When a neutral Se vacancy (site 2 of 3) in TaMoSSe3 (space group P3m1) (24-atom cell) is calculated with PBE+D3(BJ), the average nearest-neighbor outward relaxation at the defect site is -0.023 Å and the max. displacement of host atoms is 0.043 Å.
We ran DFT-PBEsol on a neutral Ta vacancy defect in C4Hf2NbTa (space group P2/m, No. 10) (cell size N_atoms = 32) and found that its average nearest-neighbor outward relaxation at the defect site is 0.075 Å and its max. displacement of host atoms is 0.089 Å.